Relaxed structures from a DFT study of the reaction Si-OH + HBr → Si-Br + H2O of one molecule with one Si-OH bond in amorphous SiO2 with one OH group to six Si (modelled as Si36O75H6)

They can include metastable forms, forms that only their symmetry keeps from distorting, and reference structures, such as a clean host or a free molecule. Many lattices were held, and may come from another functional. Learned potentials proposed many of the starting structures, and made any amorphous part.

A cell of the film with the gas or its products, at a minimum along the reaction's path (1 Br, 7 H, 75 O and 36 Si atoms), relaxed in r2SCAN+rVV10:
119
Lattice="12.1212 -0.1404 -0.359 -0.1419 11.7578 -0.3131 -0.3611 -0.3112 11.8695" pbc="T T T"
O 7.988 0.871 -0.188
O 9.291 9.585 -0.226
Si 1.929 0.538 0.17
Si 7.619 4.306 0.174
O 10.529 1.393 0.253
O 7.936 5.842 0.535
O 8.811 3.299 0.575
Si 9.023 1.7 0.736
O 1.778 2.044 0.728
Si 2.228 3.586 0.729
O 6.288 3.744 0.88
O 2.525 11.288 0.896
O 3.464 7.642 1.145
O 3.73 3.58 1.303
Si 9.77 9.241 1.278
O 11.385 9.238 1.33
O 1.29 4.559 1.617
O 9.364 7.734 1.701
Si 8.033 6.83 1.821
Si 5.106 4.15 1.882
O 6.832 7.931 1.857
O 5.043 5.748 1.984
O 0.465 7.039 2.237
O 8.878 1.219 2.265
O 9.14 10.344 2.272
Si 2.112 10.91 2.43
Si 3.979 6.869 2.462
Si 0.238 8.574 2.698
O 1.643 9.376 2.653
Si 1.227 5.709 2.758
O 5.772 10.197 2.771
O 1.03 0.142 3.103
O 8.055 5.833 3.094
Si 6.142 8.667 3.122
O 2.735 6.141 3.194
Si 9.297 0.042 3.305
O 5.429 3.516 3.314
O 3.358 11.138 3.406
O 4.761 7.873 3.457
Si 4.926 11.18 3.746
O 5.622 0.931 3.77
O 11.671 8.453 3.807
O 10.793 0.295 3.87
O 0.425 5.13 4.026
H 8.016 6.122 4.013
O 0.372 2.499 4.053
Si 0.207 0.906 4.246
O 3.327 2.289 4.232
Si 4.948 2.328 4.266
H 7.476 0.614 4.417
O 7.158 8.649 4.374
O 8.263 0.059 4.547
H 2.868 1.815 4.939
Si 0.245 3.834 4.955
O 10.877 3.646 5.249
Si 11.162 8.651 5.317
O 5.05 10.793 5.306
O 9.578 9.032 5.378
O 0.878 0.534 5.681
O 5.512 2.616 5.744
Si 8.043 8.633 5.71
H 5.898 10.631 5.744
O 1.363 3.911 6.128
O 11.384 7.282 6.145
O 7.977 7.089 6.223
O -0.078 9.956 6.356
H 3.578 6.444 6.54
Br 2.921 7.729 6.546
O 8.931 4.677 6.747
Si 0.408 11.444 6.708
Si 10.382 3.96 6.752
O 4.815 4.991 6.83
O 7.36 9.628 6.815
Si 4.887 3.369 7.015
O 3.389 2.779 7.281
H 5.529 5.483 7.28
O 11.492 4.966 7.4
Si 8.455 6.094 7.407
O 11.477 0.258 7.497
Si 1.941 3.471 7.568
Si 11.292 6.558 7.588
O 1.761 11.479 7.595
O 10.367 2.633 7.667
O 9.762 6.723 8.146
Si 11.557 1.696 8.237
O 5.899 3.043 8.225
O 0.892 2.464 8.273
O 7.167 5.891 8.364
Si 7.199 9.746 8.436
O 2.251 4.67 8.619
O 3.606 10.24 8.931
O 7.048 11.304 8.919
O 0.254 7.254 8.98
O 5.875 8.969 8.976
Si 2.136 10.87 9.04
H 7.214 5.287 9.129
O 8.506 9.029 9.07
O 0.99 9.769 9.331
O 11.374 1.497 9.825
Si 5.662 3.048 9.811
Si 4.706 9.594 9.92
O 9.851 11.031 9.872
Si 0.363 8.47 10.039
O 4.28 3.805 10.142
Si 2.872 4.613 10.113
O 10.972 8.632 10.146
Si 9.594 9.464 10.182
O 5.654 1.515 10.303
O 6.925 3.891 10.441
O 2.286 0.191 10.579
Si 6.51 0.175 10.592
O 3.124 6.099 10.66
O 5.375 10.773 10.831
Si 10.924 0.374 10.897
O 3.998 8.522 10.874
O 1.84 3.833 11.081
O 1.369 8.019 11.221
Si 2.893 7.493 11.432
O 0.056 -0.307 11.849

A cell of the film with the gas or its products, at a minimum along the reaction's path (1 Br, 7 H, 75 O and 36 Si atoms), relaxed in r2SCAN+rVV10:
119
Lattice="12.1212 -0.1404 -0.359 -0.1419 11.7578 -0.3131 -0.3611 -0.3112 11.8695" pbc="T T T"
O 9.258 9.6 -0.269
Si 1.912 0.511 0.143
Si 7.589 4.299 0.108
O 10.45 1.344 0.178
O 8.782 3.296 0.517
O 7.917 5.83 0.473
Si 8.95 1.688 0.653
O 1.748 2.02 0.681
Si 2.2 3.563 0.654
O 6.252 3.745 0.805
O 2.514 11.284 0.888
O 3.508 7.744 1.194
Si 9.727 9.236 1.233
O 3.694 3.547 1.253
O 11.341 9.24 1.3
O 1.266 4.547 1.545
O 9.329 7.724 1.641
Si 5.072 4.105 1.83
Si 8.024 6.788 1.777
O 6.794 7.85 1.863
O 4.986 5.701 1.98
O 0.421 7.028 2.147
O 8.804 1.182 2.176
O 9.094 10.325 2.239
Si 2.081 10.897 2.412
Si 3.957 6.853 2.461
Si 0.195 8.553 2.646
O 1.589 9.37 2.622
Si 1.179 5.698 2.682
O 5.741 10.095 2.765
O 8.095 5.767 3.031
O 1.024 0.162 3.087
O 2.671 6.155 3.144
Si 6.133 8.579 3.143
Si 9.258 0.039 3.239
O 5.428 3.407 3.233
O 3.326 11.068 3.406
O 4.763 7.778 3.522
O 5.601 0.83 3.687
Si 4.9 11.095 3.719
O 10.76 0.306 3.788
O 11.652 8.392 3.765
O 0.305 2.526 4.033
O 0.378 5.136 3.963
H 7.997 6.032 3.953
Si 0.169 0.929 4.206
O 3.31 2.218 4.163
Si 4.932 2.223 4.185
H 7.427 0.572 4.35
O 7.184 8.574 4.366
O 8.246 0.071 4.499
H 2.842 1.717 4.847
Si 0.194 3.867 4.93
O 10.835 3.719 5.253
Si 11.197 8.623 5.288
O 5.046 10.739 5.287
O 9.602 8.937 5.386
O 0.846 0.578 5.644
O 5.483 2.429 5.699
Si 8.054 8.597 5.714
H 5.91 10.617 5.71
Br 4.648 5.361 5.834
O 1.316 3.947 6.103
O 11.553 7.296 6.143
O 7.94 7.098 6.32
O -0.085 9.991 6.26
Si 0.393 11.467 6.661
Si 4.816 3.377 6.815
Si 10.381 3.997 6.781
O 7.377 9.658 6.76
O 8.935 4.718 6.856
O 3.352 2.815 7.235
O 11.521 4.978 7.421
O 11.469 0.274 7.462
Si 1.906 3.519 7.545
Si 8.504 6.156 7.507
Si 11.385 6.579 7.586
O 1.747 11.487 7.553
O 10.371 2.648 7.663
H 4.199 6.504 7.874
O 5.8 3.421 8.081
O 9.864 6.824 8.102
Si 11.559 1.702 8.22
O 0.887 2.488 8.255
Si 7.21 9.775 8.381
O 2.248 4.718 8.591
O 7.355 6.028 8.623
H 5.491 6.591 8.691
O 4.524 6.519 8.784
O 7.078 11.337 8.83
O 5.872 9.023 8.913
O 3.474 10.063 8.873
O 0.338 7.244 9.013
O 8.493 9.022 9.024
Si 2.07 10.83 8.992
H 7.35 5.295 9.267
O 0.839 9.812 9.253
Si 5.623 3.178 9.671
O 11.383 1.475 9.804
O 9.871 10.991 9.801
Si 4.665 9.577 9.854
O 5.663 1.593 9.982
Si 0.355 8.496 10.044
Si 2.847 4.66 10.106
Si 9.583 9.437 10.142
O 4.256 3.854 10.165
O 10.947 8.574 10.154
Si 6.449 0.249 10.427
O 6.918 3.912 10.367
O 2.276 0.125 10.553
O 5.261 10.883 10.644
Si 10.909 0.342 10.855
O 2.922 6.074 10.855
O 4.069 8.515 10.903
O 1.817 3.763 10.993
O 1.417 8.188 11.224
Si 2.902 7.553 11.476
O -0.109 11.428 11.529
O 7.502 0.633 11.583

A cell of the film after the reaction, with the volatile product taken out (1 Br, 5 H, 74 O and 36 Si atoms), relaxed in r2SCAN+rVV10:
116
Lattice="12.1212 -0.1404 -0.359 -0.1419 11.7578 -0.3131 -0.3611 -0.3112 11.8695" pbc="T T T"
O 9.252 9.541 -0.279
Si 1.92 0.542 0.124
Si 7.596 4.29 0.138
O 10.477 1.341 0.214
O 8.793 3.288 0.54
O 7.921 5.821 0.505
O 1.754 2.056 0.65
Si 8.971 1.682 0.673
Si 2.206 3.596 0.697
O 6.261 3.729 0.839
O 2.534 11.316 0.862
O 3.467 7.615 1.103
Si 9.734 9.211 1.226
O 3.701 3.562 1.284
O 11.349 9.226 1.265
O 1.257 4.54 1.607
O 9.344 7.708 1.672
Si 8.021 6.793 1.798
O 6.806 7.878 1.841
Si 5.086 4.116 1.857
O 5.016 5.712 1.99
O 8.8 1.175 2.192
O 0.426 7.028 2.191
O 9.1 10.313 2.218
Si 3.955 6.848 2.435
Si 2.099 10.909 2.382
Si 0.211 8.571 2.629
O 1.616 9.373 2.562
Si 1.186 5.703 2.732
O 5.766 10.147 2.743
O 1.03 0.152 3.068
O 8.058 5.789 3.065
Si 6.128 8.618 3.107
Si 9.26 0.016 3.236
O 2.69 6.155 3.163
O 5.421 3.452 3.275
O 4.732 7.847 3.443
O 3.341 11.085 3.376
O 5.603 0.873 3.722
O 11.667 8.474 3.746
Si 4.91 11.126 3.71
O 10.764 0.283 3.772
O 0.307 2.508 4.009
O 0.395 5.134 4.013
H 7.954 6.059 3.985
Si 0.171 0.911 4.19
O 3.306 2.238 4.195
Si 4.929 2.264 4.22
H 7.464 0.587 4.387
O 7.151 8.584 4.352
O 8.253 0.033 4.501
H 2.845 1.758 4.897
Si 0.195 3.832 4.933
O 10.832 3.667 5.241
Si 11.171 8.639 5.264
O 9.577 8.961 5.346
O 5.038 10.742 5.272
O 0.829 0.553 5.634
O 5.489 2.511 5.716
Si 8.036 8.592 5.691
H 5.895 10.607 5.705
O 1.318 3.865 6.103
O 11.503 7.277 6.071
Br 4.6 5.473 6.198
O 7.952 7.082 6.268
O -0.111 9.974 6.3
Si 0.369 11.46 6.661
Si 10.371 3.985 6.76
O 8.928 4.705 6.819
O 7.357 9.634 6.756
Si 4.818 3.393 6.88
O 3.363 2.762 7.265
O 11.518 4.977 7.372
O 11.442 0.27 7.457
Si 1.909 3.458 7.547
Si 8.483 6.14 7.476
Si 11.36 6.578 7.525
O 1.726 11.492 7.545
O 10.364 2.654 7.669
O 5.836 3.333 8.121
O 9.849 6.811 8.067
Si 11.537 1.692 8.224
O 0.881 2.452 8.281
Si 7.191 9.746 8.376
O 2.233 4.666 8.584
O 7.333 6.022 8.577
O 7.064 11.311 8.833
O 0.327 7.271 8.923
O 5.847 9.003 8.914
O 3.512 10.145 8.864
O 8.485 9.012 9.015
Si 2.082 10.862 8.987
H 7.323 5.32 9.248
O 0.889 9.814 9.284
Si 5.641 3.141 9.706
O 11.35 1.468 9.807
O 9.856 10.98 9.836
Si 4.672 9.614 9.857
Si 0.351 8.479 10.001
O 5.665 1.567 10.052
O 4.253 3.829 10.142
Si 2.853 4.647 10.08
O 10.949 8.569 10.116
Si 9.574 9.416 10.136
O 6.916 3.9 10.403
O 2.276 0.175 10.532
Si 6.479 0.228 10.451
O 3.107 6.151 10.578
O 5.299 10.866 10.692
Si 10.904 0.336 10.87
O 4.031 8.555 10.877
O 1.821 3.898 11.072
O 1.389 8.082 11.178
Si 2.904 7.524 11.395
O -0.093 11.439 11.521
O 7.555 0.612 11.582

A cell of the film after the gas was taken out (6 H, 75 O and 36 Si atoms), relaxed in r2SCAN+rVV10:
117
Lattice="12.1212 -0.1404 -0.359 -0.1419 11.7578 -0.3131 -0.3611 -0.3112 11.8695" pbc="T T T"
O 7.961 0.882 -0.206
O 9.279 9.583 -0.216
O 0.427 -0.003 0.001
Si 1.939 0.538 0.173
O 10.512 1.367 0.247
Si 7.622 4.304 0.178
O 7.951 5.835 0.547
O 8.81 3.29 0.573
Si 9.009 1.688 0.725
O 1.783 2.05 0.711
Si 2.234 3.591 0.732
O 6.287 3.75 0.882
O 2.543 11.301 0.908
O 3.466 7.616 1.154
O 3.731 3.575 1.312
Si 9.761 9.237 1.286
O 11.377 9.237 1.323
O 1.291 4.552 1.63
O 9.362 7.732 1.716
Si 8.04 6.815 1.838
Si 5.109 4.135 1.897
O 6.824 7.899 1.875
O 5.037 5.73 2.029
O 0.453 7.032 2.227
O 8.861 1.203 2.253
O 9.135 10.337 2.284
Si 2.115 10.906 2.433
Si 3.972 6.857 2.485
O 1.64 9.37 2.629
Si 0.234 8.57 2.683
Si 1.214 5.707 2.765
O 5.775 10.173 2.77
O 1.036 0.14 3.111
O 8.076 5.816 3.108
Si 6.141 8.646 3.136
O 2.713 6.154 3.216
Si 9.294 0.041 3.304
O 5.44 3.479 3.317
O 3.359 11.102 3.42
O 4.751 7.866 3.48
Si 4.928 11.155 3.745
O 5.622 0.901 3.761
O 11.682 8.454 3.797
O 10.793 0.299 3.859
O 0.357 2.507 4.045
O 0.409 5.133 4.035
H 8.007 6.098 4.028
Si 0.206 0.913 4.243
O 3.328 2.255 4.232
Si 4.95 2.295 4.27
H 7.47 0.605 4.415
O 7.164 8.631 4.382
O 8.266 0.065 4.552
H 2.871 1.834 4.974
Si 0.236 3.833 4.962
O 10.873 3.648 5.269
Si 11.181 8.651 5.31
O 5.064 10.764 5.306
O 9.59 8.997 5.384
O 0.875 0.557 5.683
Si 8.051 8.612 5.716
H 5.924 10.654 5.737
O 5.509 2.555 5.754
O 1.359 3.895 6.13
O 11.466 7.291 6.137
O 7.977 7.073 6.235
O -0.082 9.977 6.336
O 4.715 4.971 6.634
Si 0.404 11.46 6.704
Si 10.393 3.969 6.777
O 8.942 4.684 6.794
O 7.376 9.615 6.819
Si 4.872 3.393 6.971
H 5.326 5.588 7.061
O 3.393 2.763 7.286
O 11.513 4.978 7.405
Si 8.475 6.11 7.44
O 11.476 0.271 7.496
Si 1.952 3.468 7.569
Si 11.33 6.572 7.58
O 1.755 11.482 7.597
O 10.382 2.647 7.699
O 9.803 6.768 8.119
O 5.894 3.176 8.198
Si 11.569 1.699 8.252
O 0.905 2.467 8.291
O 7.225 5.952 8.439
Si 7.203 9.739 8.438
O 2.26 4.673 8.618
O 3.545 10.15 8.925
O 7.062 11.302 8.904
O 0.294 7.264 8.98
O 5.864 8.982 8.97
Si 2.108 10.856 9.039
O 8.497 9.014 9.085
H 7.25 5.317 9.177
O 0.921 9.798 9.331
O 11.389 1.479 9.838
Si 5.669 3.097 9.782
Si 4.692 9.596 9.919
O 9.874 11.001 9.87
Si 2.875 4.629 10.114
Si 0.358 8.476 10.051
O 5.675 1.545 10.216
O 4.284 3.827 10.161
O 10.96 8.587 10.17
Si 9.591 9.441 10.193
O 6.934 3.909 10.444
Si 6.502 0.199 10.55
O 2.296 0.171 10.582
O 3.119 6.127 10.639
O 5.333 10.823 10.78
Si 10.931 0.353 10.903
O 4.036 8.53 10.918
O 1.845 3.862 11.093
O 1.393 8.06 11.222
Si 2.907 7.505 11.445

A cell of the film with the gas or its products, at a minimum along the reaction's path (1 Br, 7 H, 75 O and 36 Si atoms), relaxed in r2SCAN+rVV10:
119
Lattice="11.6697 0.0801 -0.1627 0.0801 11.7104 -0.3259 -0.1618 -0.3244 12.2447" pbc="T T T"
O 9.589 11.635 -0.349
O 1.547 8.068 0.009
Si 8.138 2.835 0.06
O 2.06 2.947 0.109
O 0.036 1.268 0.194
Si 1.633 1.402 0.23
Si 2.018 4.558 0.169
O 7.626 6.975 0.24
Si 5.226 2.619 0.675
Si 10.329 1.049 0.812
O 4.678 1.096 0.906
O 9.461 2.427 0.91
O 6.808 2.622 0.964
O 0.303 9.925 1.262
Si 1.086 8.541 1.497
O 2.181 0.768 1.621
O 4.494 3.624 1.695
O 2.212 5.032 1.701
Si 7.987 7.024 1.797
O 4.068 10.536 1.792
H 11.618 10.587 1.786
Si 3.706 0.406 2.031
O 9.399 6.246 1.995
O 0.122 7.368 2.045
O 10.622 0.524 2.322
O 8.218 8.534 2.376
O 4.878 8.126 2.487
O 2.323 8.707 2.531
Si 3.431 4.46 2.596
O 6.771 6.302 2.609
Si 10.715 6.737 2.82
Si 3.805 9.293 2.8
O 4.234 5.671 3.266
Si 5.373 6.799 3.269
O 11.393 5.425 3.449
O 3.993 1.029 3.476
O 11.295 2.765 3.485
O 2.795 3.437 3.674
Si 10.989 1.199 3.752
Si 8.937 8.841 3.815
O 10.195 7.812 3.939
O 9.405 10.363 4.008
Si 10.888 4.126 4.248
O 4.004 9.754 4.345
Si 3.586 2.25 4.443
O 0.641 0.345 4.472
O 9.275 4.199 4.478
O 9.777 1.093 4.823
O 5.633 7.15 4.821
O 7.269 0.282 4.961
O 4.952 2.867 4.981
O 7.854 8.603 4.981
Si 8.875 11.589 4.957
H 6.521 -0.038 5.485
O 2.67 1.659 5.625
O 7.895 6.108 5.676
Si 6.992 7.423 5.651
Si 1.52 0.54 5.827
O -0.036 4.06 5.85
Si 8.4 4.591 5.79
Si 3.778 10.205 5.879
O 2.271 10.838 5.945
O 7.145 3.614 5.978
O 4.805 11.408 6.309
Si 5.61 3.317 6.376
O 9.038 11.238 6.534
O 0.532 1.146 6.929
O 4.829 4.666 6.851
O 4.08 8.982 6.909
O 9.432 4.549 7.044
Si 11.041 4.563 7.131
O 6.56 7.94 7.096
O 5.38 2.085 7.41
O 11.53 6.027 7.575
O 2.453 5.724 7.652
O 1.199 8.198 7.812
O 11.105 10.323 7.82
Si 5.18 8.235 7.873
Si 9.863 11.365 7.916
Si 4.875 0.664 7.959
Si 4.001 5.384 8.039
O 11.56 3.469 8.201
Si 1.239 6.625 8.246
Si 0.031 1.782 8.321
O 10.27 1.189 8.433
O 4.615 6.828 8.415
Si 0.694 9.495 8.67
O 3.49 0.803 8.793
O 1.911 10.545 8.805
O 5.941 -0.024 8.97
Br 7.45 3.328 8.954
H 8.068 4.637 9.101
O 5.61 9.118 9.132
O 8.995 11.076 9.237
O 4.088 4.347 9.277
O 1.083 1.409 9.461
Si 2.24 0.291 9.69
Si 5.807 10.553 9.817
O 1.271 6.594 9.873
O 8.086 6.042 10.074
O 0.25 8.978 10.143
H 8.869 6.6 10.254
O 4.445 10.766 10.634
Si 4.451 4.294 10.842
O 7.067 10.641 10.828
Si 0.481 7.574 10.92
Si 8.314 -0.165 10.988
H 0.188 4.506 10.975
O 7.928 1.42 11.086
O 5.733 5.234 11.148
O 10.649 7.089 11.108
O 2.238 0.282 11.305
O 4.778 2.783 11.388
Si 7.312 5.464 11.396
H 4.438 11.398 11.37
O 3.123 4.821 11.6
H 10.69 6.357 11.746
O 8.024 4.081 11.905
O 0.411 4.752 11.885

A cell of the film with the gas or its products, at a minimum along the reaction's path (1 Br, 7 H, 75 O and 36 Si atoms), relaxed in r2SCAN+rVV10:
119
Lattice="11.6697 0.0801 -0.1627 0.0801 11.7104 -0.3259 -0.1618 -0.3244 12.2447" pbc="T T T"
O 9.556 11.627 -0.371
Si 8.159 2.829 -0.003
O 2.01 2.896 -0.026
O 7.71 6.903 0.039
O 1.572 8.165 0.028
O 0.017 1.208 0.211
Si 1.61 1.357 0.212
Si 1.952 4.493 0.17
Si 5.209 2.596 0.595
Si 10.299 1.016 0.818
O 4.665 1.068 0.819
O 6.796 2.588 0.845
O 9.442 2.399 0.896
O 0.246 9.859 1.408
O 2.186 0.806 1.626
Si 8.041 7 1.594
Si 1.123 8.519 1.557
O 4.469 3.546 1.665
O 2.12 4.86 1.73
O 4.058 10.564 1.786
O 9.454 6.228 1.868
H 11.618 10.529 1.949
Si 3.721 0.433 1.998
O 0.245 7.251 2.043
O 8.288 8.521 2.162
O 10.573 0.517 2.338
O 6.819 6.333 2.453
O 4.969 8.209 2.5
Si 3.445 4.434 2.555
O 2.38 8.702 2.563
Si 10.735 6.69 2.756
Si 3.852 9.329 2.815
O 4.241 5.735 3.014
Si 5.429 6.799 3.145
O 4.059 1.087 3.416
O 11.321 5.382 3.474
O 11.255 2.738 3.567
Si 8.921 8.803 3.642
Si 10.94 1.167 3.777
O 2.931 3.511 3.772
O 10.206 7.816 3.816
O 9.342 10.327 3.924
Si 10.847 4.105 4.319
O 4.056 9.814 4.355
O 0.599 0.304 4.473
Si 3.66 2.243 4.459
O 9.241 4.146 4.6
O 5.657 6.961 4.738
O 9.734 1.025 4.85
O 7.807 8.481 4.754
O 7.211 0.207 4.931
Si 8.815 11.512 4.922
O 5.038 2.735 5.088
H 6.47 -0.008 5.513
O 2.67 1.622 5.562
Si 6.988 7.364 5.559
Si 1.511 0.527 5.8
O 7.915 6.083 5.787
O -0.047 4.087 5.908
Si 8.396 4.56 5.926
Si 3.785 10.252 5.888
O 2.258 10.828 5.932
O 7.151 3.587 6.18
O 4.77 11.48 6.35
Si 5.596 3.291 6.486
O 8.969 11.111 6.492
O 0.561 1.16 6.918
O 4.737 4.622 6.851
O 6.557 8.025 6.947
O 4.083 9.032 6.918
O 9.442 4.518 7.168
Si 11.052 4.529 7.211
O 5.374 2.124 7.587
O 2.442 5.782 7.648
O 11.514 5.981 7.717
O 1.111 8.182 7.792
Si 5.222 8.265 7.813
O 11.089 10.346 7.792
Si 9.802 11.335 7.857
Si 4.826 0.688 8.04
Si 3.985 5.42 8.037
O 10.17 1.183 8.283
Si -0.022 1.72 8.305
Si 1.228 6.635 8.285
O 4.674 6.846 8.332
O -0.089 3.33 8.414
Si 0.648 9.486 8.65
O 3.415 0.808 8.838
O 1.915 10.471 8.788
O 5.87 -0.034 9.034
O 5.722 9.086 9.092
Br 7.156 4.06 9.161
O 8.974 11.05 9.205
O 4.011 4.471 9.336
H 8.64 5.861 9.29
O 0.93 1.243 9.495
Si 2.176 0.223 9.7
Si 5.796 10.503 9.839
O 1.33 6.666 9.91
O 8.445 6.296 10.145
O 0.183 8.993 10.133
H 9.251 6.755 10.556
O 4.415 10.584 10.651
O 7.05 10.682 10.843
Si 8.306 -0.146 10.948
Si 4.396 4.366 10.893
Si 0.518 7.632 10.945
O 7.997 1.463 10.972
H 0.034 4.299 11.073
Si 7.294 5.337 11.203
O 10.718 7.068 11.19
O 2.208 0.185 11.314
O 4.717 2.818 11.343
O 5.645 5.306 11.338
H 4.358 11.241 11.364
O 3.05 4.838 11.664
H 10.858 6.287 11.765
O 8.095 4.082 11.91
O 0.333 4.694 11.905

A cell of the film after the reaction, with the volatile product taken out (1 Br, 5 H, 74 O and 36 Si atoms), relaxed in r2SCAN+rVV10:
116
Lattice="11.6697 0.0801 -0.1627 0.0801 11.7104 -0.3259 -0.1618 -0.3244 12.2447" pbc="T T T"
O 9.477 11.63 -0.397
O 1.926 2.806 -0.029
O 7.838 6.882 -0.042
Si 1.885 4.405 0.147
O 1.577 8.402 0.121
Si 1.606 1.252 0.229
O 0.029 1.026 0.281
Si 5.251 2.538 0.486
O 9.485 2.474 0.582
O 4.733 1.013 0.746
O 6.845 2.587 0.685
Si 10.233 1.029 0.765
O 4.528 3.509 1.542
Si 8.192 7.018 1.518
O 2.266 0.743 1.623
O 2.176 4.78 1.689
Si 1.237 8.544 1.704
O 9.611 6.261 1.77
O 4.184 10.551 1.778
O 0.317 9.856 1.912
Si 3.817 0.411 1.962
O 0.442 7.191 2.12
O 8.396 8.538 2.072
O 10.318 0.685 2.336
O 6.965 6.321 2.338
Si 3.561 4.442 2.448
O 5.192 8.262 2.565
O 2.581 8.646 2.611
O 4.354 5.794 2.74
H 0.415 10.427 2.687
Si 10.846 6.69 2.751
Si 4.024 9.338 2.837
Si 5.58 6.77 3.053
O 4.186 1.135 3.336
O 11.291 5.371 3.542
Si 8.982 8.792 3.579
O 11.146 2.77 3.714
Si 10.756 1.206 3.795
O 3.184 3.609 3.769
O 10.288 7.842 3.761
O 9.323 10.32 3.912
O 0.415 0.278 4.426
Si 3.729 2.235 4.413
Si 10.771 4.156 4.446
O 4.185 9.894 4.356
O 7.855 8.353 4.636
O 9.162 4.224 4.734
O 5.79 6.725 4.658
O 7.103 0.033 4.914
O 9.579 1.026 4.893
Si 8.725 11.45 4.927
O 5.069 2.538 5.228
O 2.553 1.637 5.325
H 6.374 -0.007 5.547
Si 7.014 7.331 5.53
Si 1.425 0.549 5.681
Si 3.763 10.35 5.847
O 2.218 10.864 5.777
O 11.548 4.26 5.866
Si 8.354 4.582 6.106
O 7.948 6.138 6.053
O 7.064 3.673 6.378
O 8.908 11.015 6.482
Si 5.527 3.258 6.581
O 4.612 -0.106 6.683
O 4.564 4.547 6.797
O 6.428 8.171 6.753
O 0.575 1.188 6.874
O 3.983 9.145 6.9
O 9.383 4.36 7.33
Si 10.988 4.487 7.368
Si 5.132 8.304 7.694
O 11.102 10.284 7.73
O 5.376 2.173 7.779
O 2.316 5.65 7.848
Si 9.793 11.24 7.814
O 1.063 8.084 7.862
Si 3.911 5.403 8.001
O 11.415 5.913 7.965
Si 4.788 0.708 8.105
O 4.555 6.865 8.089
O 10.14 1.097 8.205
Si -0.049 1.644 8.284
O 11.575 3.323 8.319
Si 1.141 6.576 8.47
Si 0.64 9.441 8.654
O 1.935 10.408 8.724
O 3.376 0.813 8.896
O 5.818 -0.109 9.032
O 5.657 9.006 9.032
Br 7.603 6.11 9.213
O 8.996 10.928 9.172
O 4.232 4.507 9.298
O 0.852 1.103 9.485
Si 2.139 0.145 9.697
Si 5.756 10.402 9.812
O 1.297 6.724 10.08
O 0.192 9.073 10.171
Si 8.352 11.466 10.549
O 4.391 10.47 10.649
O 7.92 1.358 10.774
O 7.033 10.564 10.786
Si 4.353 4.277 10.871
H -0.079 4.414 11.119
Si 0.485 7.75 11.075
O 4.696 2.716 11.23
Si 7.174 5.389 11.213
O 2.188 0.096 11.31
H 4.336 11.142 11.345
O 7.979 3.991 11.439
O 10.709 7.258 11.362
O 2.948 4.699 11.531
O 5.584 5.167 11.452
H 10.734 6.445 11.889
Si 7.982 2.464 11.973
O 0.27 4.669 11.985

A cell of the film with the gas or its products, at a minimum along the reaction's path (1 Br, 7 H, 75 O and 36 Si atoms), relaxed in r2SCAN+rVV10:
119
Lattice="12.0737 -0.1073 0.0112 -0.1102 12.2191 0.2477 0.0128 0.2441 11.6212" pbc="T T T"
O 5.691 4.133 0.138
Si 4.116 4.437 0.128
O 10.579 4.129 0.158
Si 12.03 3.449 0.262
O 7.707 2.516 0.64
O 5.165 8.588 0.57
O 11.846 1.905 0.652
Si 11.237 7.559 0.681
O 2.678 9.379 0.72
Si 7.155 4.021 0.804
O 5.728 0.758 0.927
Si 7.336 0.956 0.865
O 7.758 8.379 0.897
O 10.351 8.779 1.26
O 0.843 4.313 1.403
Si 4.061 9.234 1.541
O 3.495 4.192 1.6
O 3.248 0.628 1.794
H 0.069 5.919 1.837
O 10.262 12.127 1.815
Si 4.744 0.046 1.996
Si 11.45 1.034 1.956
O 11.766 6.703 1.963
Si 8.889 8.752 1.953
O 4.612 10.672 2.035
O 7.962 0.519 2.32
O 7.076 4.478 2.347
O 0.695 0.374 2.447
Si 2.11 4.042 2.419
O 8.527 10.215 2.512
O 3.79 8.282 2.815
Si 9.066 11.692 2.811
Si 2.118 0.961 2.898
O 10.842 2.006 3.104
O 1.996 2.569 3.051
O 8.887 7.659 3.146
H 0.727 7.808 3.07
O 5.266 0.424 3.472
O 2.006 5.144 3.568
O 1.21 8.47 3.602
Si 7.298 3.967 3.866
O 8.805 3.421 3.992
Si 2.742 8.329 4.065
O 6.252 2.782 4.167
O 2.475 0.284 4.305
O 9.655 11.7 4.328
Si 10.247 2.816 4.363
Si 5.682 1.388 4.696
O 11.26 4.036 4.673
Si 9.492 7.667 4.651
O 10.689 6.603 4.768
O 7.036 5.175 4.89
O 3.081 9.644 4.943
O 3.01 7.031 5
O 10.049 9.153 4.954
Si 2.278 5.599 5.113
Si 9.573 10.585 5.5
O 6.793 0.623 5.606
O 4.348 1.636 5.589
Si 11.355 5.381 5.578
O 5.516 10.48 5.62
O 10.091 1.899 5.691
O 8.316 7.322 5.695
Si 3.062 0.661 5.757
O 3.234 4.559 5.88
O 0.841 5.742 5.853
O 8.048 10.552 6.008
Si 7.27 6.172 6.136
Si 4.019 10.127 6.146
Si 6.678 11.311 6.373
O 1.881 1.44 6.522
H 2.921 4.063 6.648
O 5.865 6.846 6.553
O 3.423 11.517 6.745
O 10.492 10.93 6.803
O 10.547 5.162 6.959
H 0.33 10.78 7.012
O 4.205 8.942 7.23
Si 10.148 1.943 7.31
O 7.924 5.365 7.39
O 11.712 2.144 7.716
Si 5.327 7.861 7.695
O 1.021 10.652 7.686
O 9.527 0.589 7.942
Si 1.196 1.891 7.905
O 9.251 3.139 7.914
Si 9.322 4.755 7.926
H 0.441 8.964 7.911
O 6.501 11.25 8
Br 11.605 7.77 8.232
O 6.66 8.661 8.178
Si 9.933 11.278 8.319
O 2.042 3.191 8.387
O 4.585 6.985 8.823
O 8.778 10.265 8.802
Si 7.172 10.033 8.857
O 1.325 0.674 8.959
Si 0.707 11.353 9.137
O 2.338 5.683 9.232
O 11.17 11.202 9.345
O 9.612 5.264 9.429
Si 2.118 4.147 9.688
Si 3.362 6.804 9.841
O 2.634 8.21 10.091
O 1.478 10.553 10.27
O 6.751 9.993 10.435
O 0.707 3.959 10.455
O 6.673 7.351 10.56
O 3.347 3.729 10.673
H 7.125 6.58 10.939
Si 9.669 5.462 11.021
Si 1.809 9.198 11.065
H 7.408 11.747 11.231
O 7.978 0.327 11.284
O 3.862 6.211 11.276
O 10.28 6.915 11.346
Si 6.589 8.689 11.441
O 0.437 8.478 11.489
O 8.16 5.284 11.621
